Calculated properties

- In6P2AsSb3 in P3m1: DFT-LDA Hill-averaged shear modulus GH 25.37 GPa, E_Hill 65.80 GPa, second-order elastic constant C11 90.08 GPa, second-order elastic constant C12 38.87 GPa, second-order elastic constant C13 30.11 GPa, second-order elastic constant C33 108.2 GPa
- monoclinic InSb3STeSe4 in #8: PET-OMAD-S+D3(BJ) (machine-learned potential) Hill-averaged shear modulus GH 20.92 GPa, E_Hill 54.49 GPa, maximum zone-centre phonon frequency ω_max of the modelled cell 208.9 cm⁻¹, energy relative to the composition-weighted average of InSb3STe5 and InSb3SSe5 in their Cm forms 0.659 meV atom⁻¹, Hill-averaged Poisson ratio 0.303
- triclinic ordered Ag2Sn0.75Ge0.25 in #1: SevenNet-l3i5 (machine-learned potential) Hill-averaged shear modulus GH 6.58 GPa, E_Hill 19.16 GPa, maximum zone-centre phonon frequency ω_max of the modelled cell 115.4 cm⁻¹, energy relative to the composition-weighted average of Ag2Sn and Ag2Ge in their C2/m forms 0.118 meV atom⁻¹, Hill-averaged Poisson ratio 0.455, longitudinal sound speed in the polycrystalline material 2.993 km/s
- rhombohedral KCO3 in #167: HISS Hill-averaged shear modulus GH 5.64 GPa, E_Hill 15.24 GPa, second-order elastic constant C11 30.44 GPa, second-order elastic constant C12 13.10 GPa, second-order elastic constant C13 13.94 GPa, second-order elastic constant C33 17.48 GPa